First-principles data

underdense amorphous InGaZnO4 of density 5.53 g/cm³, O atom (neighbours Ga at 1.84 Å (which has 4 O), Ga at 1.85 Å (4 O), Zn at 2.05 Å (5 O); 3.44 Å from the defect) at an O vacancy (charge 0; the missing O was bonded to 2 In and 1 Ga; nearest metals In at 1.5 Å, In at 2.0 Å, Ga at 2.9 Å, Ga at 3.2 Å and In at 3.2 Å)
functional: r²SCAN
remark: not checked against measurements; a learned potential made the glass; with the core hole its sign may differ
initial-state O 1s core-level binding energy shift relative to the O average in the defect-free film: -0.17 eV
ΔE_B(O 1s, initial state) with respect to the same site in the defect-free cell: 0.33 eV